## AgGaS4Zn2 (Ama2)
r2SCAN-L results
remark: doubtful: it includes the strain energy of another functional's geometry
energy relative to the I-42m order: 44.52 meV/atom

## Cu2S4SnZn (C2)
DFT-r2SCAN results
energy relative to the I-42m order: -2.781 meV/atom

## As4Ga2MgSi (Ama2)
SG4 results
energy relative to the I-42m order: 42.89 meV/atom

## Cl4Cu2Mg (Aem2)
DFT-PBEsol results
energy relative to the I-42m order: 20.71 meV/atom

## ordered ZnS0.5Se0.25Te0.25 (Ama2)
DFT-PBEsol results
remark: doubtful: it relaxed to a cell whose proportions differ from the given one's by over 8%
energy relative to the I-42m order: 10.23 meV/atom

## AgGaO4Zn2 (C2)
DFT-PBEsol results
remark: doubtful: it relaxed to a cell whose proportions differ from the given one's by over 8%
energy relative to the I-42m order: 14.03 meV/atom

## CsNbO4Rb2 (Aem2)
DFT (LDA) results
remark: doubtful: it includes the strain energy of another functional's geometry
energy relative to the I-42m order: 17.83 meV/atom

## MgHg3Se4 (Pc)
ωB97X results
remark: doubtful: it includes the strain energy of another functional's geometry
energy relative to the I-42m order: 0.624 meV/atom

## BaGeLi2S4 (P-42c)
DFT (LDA) results
remark: doubtful: it includes the strain energy of another functional's geometry
energy relative to the I-42m order: 217.5 meV/atom

## ordered Cd0.75Hg0.25Te (Pmm2)
DFT-HSE06 results
energy relative to the I-42m order: -0.343 meV/atom

## MgLi2SiS4 (Ama2)
PBEsol+D3(BJ) results
remark: doubtful: it includes the strain energy of another functional's geometry
energy relative to the I-42m order: 193.2 meV/atom

## AgCd2GaO4 (Ama2)
DFT-PBEsol results
energy relative to the I-42m order: 35.69 meV/atom

## Ag2GeMgTe4 (Ama2)
DFT-r2SCAN results
energy relative to the I-42m order: -4.721 meV/atom

## Cu2ZnZrSe4 (C2)
DFT-r2SCAN results
energy relative to the I-42m order: -1.288 meV/atom

## AgFe2GaTe4 (P1)
DFT-HSE06 results
remark: not the ground state; doubtful: it includes the strain energy of another functional's geometry
energy relative to the I-42m order: 13.08 meV/atom

## BeCu2S4Si (Aem2)
r2SCAN+D3(BJ) results
energy relative to the I-42m order: -19.18 meV/atom